DFT results

r2SCAN+rVV10 run on amorphous Si3N4 with 4.3 NH2 and 4.3 NH per nm², MoOF4 adsorbed, 1.16 nm² cell (remark: not checked against measurements; an electron probably moves on adsorption; one patch of a glass that a learned potential made; the slab has a lower form) finished: molecular ΔE_ads (negative for binding) = -1.54 eV
rev-vdW-DF2//r2SCAN+rVV10 run on Cu(111) (clean surface), HfI4 adsorbed on a full inhibitor layer of butanethiol (bound by BuSH → C4H9S* + ½ H2; 6.1 per nm²), 1.48 nm² supercell (remark: not checked against measurements) finished: molecular ΔE_ads (negative for binding) = -0.38 eV
rev-vdW-DF2//r2SCAN+rVV10 run on TiN (100), bare, bis(ethylcyclopentadienyl)ruthenium adsorbed on a full inhibitor layer of benzotriazole (bound by benzotriazole → C6H4N3* + ½ H2; 5.0 per nm²), 1.78 nm² supercell (remark: not checked against measurements) finished: molecular ΔE_ads (negative for binding) = -0.63 eV
r2SCAN+rVV10 run on W(110) (clean surface), SiH2I2 adsorbed, 1.13 nm² supercell (remark: a lower, reacted state exists) finished: molecular ΔE_ads (negative for binding) = -3.79 eV